Computed values

Q: What does HSE06 give for ordered Mg0.75Zn0.25O (space group I-43m, No. 217)?
A: The ΔE_f is -2.45 eV atom⁻¹.

Q: What does HSE06 give for Mg3(AsO4)2 (trimagnesium diarsenate) (space group P21/c, No. 14)?
A: The ΔE_f is -2.12 eV atom⁻¹.
When Mg3(AsO4)2 (phase not stated) is measured, the formation enthalpy is -3092.8 kJ/mol (298 K).

Q: What does r2SCAN+rVV10 give for CsNd12Te14 (space group Pmm2, No. 25)?
A: The ΔE_f is -1.68 eV atom⁻¹.

Task: estimate the r2SCAN result for ordered Zr0.5Ti2.5N2 (space group C2/m, No. 12).
Answer: ΔE_f -1.59 eV atom⁻¹

Q: What does r2SCAN give for V2O5 (divanadium pentoxide) (space group Pnma, No. 62)?
A: The ΔE_f is -2.44 eV atom⁻¹.
Experimentally, V2O5 (Pmmn) has a formation enthalpy of -373 kcal/mol (298 K).

Q: What does vdW-DF3-opt2 give for PbSnS2 (space group Pm, No. 6)?
A: The ΔE_f is -0.56 eV atom⁻¹.

Q: What does r2SCAN+rVV10 give for NaGeB3 (space group Cmcm, No. 63)?
A: The ΔE_f is -0.14 eV atom⁻¹.

Task: estimate the r2SCAN+rVV10 result for CsNi2Te3 (space group R-3m, No. 166).
Answer: ΔE_f -0.47 eV atom⁻¹